Task: estimate the PBE0-D3(BJ) result for the gas-phase reaction SeMe(iPr) → SeMe + iPr.
Answer: Se-C bond length to the leaving ligand in the reactant 1.964 Å, Σ(Wiberg-Mayer bond orders) to the leaving ligand 0.96, relaxed bond force constant k_relaxed for the bond that dissociates 233 N/m, Σq_Bader over the atoms of the leaving ligand, reactant state -0.04 e and electronic dissociation energy with fragments kept at their geometries in the reactant 296 kJ mol⁻¹

Q: What does binary-encounter-Bethe (BEB) theory on Hartree-Fock orbitals with an ωB97M-V threshold give for gaseous CrO2Cl (name: chlorodioxochromium) (remark: not checked against measurements; its ionization threshold is unsure; Hartree-Fock's electronic state may differ from DFT's)?
A: The total electron impact ionisation cross-section at 12 eV is 0.0397 Å², the total electron impact ionisation cross-section at 15 eV is 0.621 Å², the total electron impact ionisation cross-section at 20 eV is 2.12 Å², the total electron impact ionisation cross-section at 30 eV is 4.62 Å², the total electron impact ionisation cross-section at 50 eV is 6.98 Å² and the total electron impact ionisation cross-section at 70 eV is 7.74 Å².

Task: estimate the PBE0-D3(BJ)//ωB97X-D3(BJ) result for the gas-phase dissociative ionization e⁻ + Mo(cod)(CO)2 → Mo(CO)2 + cod⁺ + 2 e⁻ (cod: 1,5-cyclooctadiene) (remark: not checked against measurements; a ground state's spin is unsure).
Answer: minimum energy thermochemically required for the reaction at 0 K 11.33 eV

Task: estimate the DD-r2SCAN result for interstitial Mn in diamond cubic Si [Fd-3m] (net spin 5 μB at charge +2 and 4 μB at charge +1) (remark: such barriers missed their lab check, and real ones can be far lower).
Answer: Marcus-theory energy barrier to electron capture, initial charge +2 1.95 eV, classical hole-capture energy barrier from the crossing of the configuration-coordinate curves, initial charge +1 0.16 eV and Eb (Marcus), hole capture, q = +1 0.17 eV